Simulation summary

Q: What does PET-OMat-S (machine-learned potential) give for B2GaN2P in #119 ((001) in-plane biaxial strain of +1.2%) (remark: without LO-TO splitting)?
A: The highest Γ-point phonon frequency is 875 cm⁻¹.

Task: estimate the r²SCAN result for Mn3FeAl4 in P4/mmm (remark: doubtful: it relaxed to a cell whose proportions differ from the given one's by over 8%).
Answer: net magnetic moment μ 1.16 μ_B/atom